Simulation summary

## zinc-blende BN, Zr_B defect, neutral charge state with 1 unpaired electron
DFT-r2SCAN results
remark: the force constants are rough
force constant k of the Zr–N stretch (2 nearest N atoms): 27.9 eV/Å²
radial force constant per pair for the 3rd to 4th shortest Zr–N distances: 23.2 eV/Å²